With rev-vdW-DF2, we obtain for the band of the umbrella of SiH3 bonded to Si (one mode per cell) at the reacting site after the step SiH4(g) → SiH3* + H* (at two neighbouring top atoms (bare Si and bare Si)) on Si(111) surface with all other sites capped by H (1.2 nm² cell) (remark: the product may have lower forms) a band position (harmonic approximation) of 833 1/cm. Calculations on the band of the antisymmetric deformation of CH3 bonded to N (the higher in wavenumber of 2 such; 3 modes per cell) at the reacting site after the step O-Hf(C5H5)(NMe2)2* → O-HfH(C5H5)(NMe2)* + MeN=CH2 (earlier: HfCp(NMe2)3 binds at O-H and loses NMe2 as HNMe2) on α-cristobalite SiO2(101) with 4.9 single silanols per nm² (1.6 nm² cell) with r2SCAN+rVV10 (remark: such values missed their lab check in r2SCAN+rVV10; the product may have lower forms) yield an intensity-weighted harmonic frequency ΣI_iω_i/ΣI_i of 1489 1/cm and a harmonic frequency with H replaced by D of 1070 1/cm.